reaction Ru(CH2CHCHCH2)(PhEt)* → Ru(PhEt)* + CH2CHCHCH2* on Ru(0001) precovered with 7.5 NH per nm², 1.59 nm² cell, PhEt: ethylbenzene by harmonic transition-state theory on r2SCAN+rVV10//rev-vdW-DF2 (remark: the same calculation in rev-vdW-DF2 missed its lab check on clean surfaces' barriers; the layer has a lower arrangement that the search missed; the barrier may be far too high, as the path may not begin at the reactant's lowest pose; a lower path may have been missed; only an estimate, as no saddle converged; may be too fast, as any rise to the separated fragments isn't counted) → log10 of the probability of reaction per impinging gas molecule at 300 °C, provided the layer does not block it -2.2
elementary step HCHO* → HCO* + H* over Mo(110) in the presence of 1.7 adsorbed PhEt molecules per nm², 1.75 nm² cell, PhEt: ethylbenzene by harmonic transition-state theory on rev-vdW-DF2 (remark: this method missed its lab check on clean surfaces' barriers; the search may have missed a lower arrangement of the layer; any barrier to entering the layer is left out) → log10 of the probability of reaction per impinging gas molecule at 300 °C, provided the layer does not block it 0.0
reaction Ir(hfac)(CO)2* → Ir(hfac)(CO)* + CO* on Ir(111) precovered with 6.2 CH3 per nm², 1.61 nm² cell, hfac: hexafluoroacetylacetonate by harmonic transition-state theory on RPBE//rev-vdW-DF2 (remark: may be too fast, as any rise to the separated fragments isn't counted) → log10 of the probability of reaction per impinging gas molecule at 300 °C, provided the layer does not block it -18.7
the reaction Rh(cod)(Cp)* → Rh(cod)* + (Cp)* on Rh(111) precovered with 1.3 (Cp) per nm², 1.57 nm² cell, cod: 1,5-cyclooctadiene by harmonic transition-state theory on RPBE//rev-vdW-DF2 (remark: the path may rise further; any barrier to entering the layer is left out; only an estimate, as no saddle converged; may be too fast, as any rise to the separated fragments isn't counted) → log10 of the probability of reaction per impinging gas molecule at 300 °C, provided the layer does not block it -14.8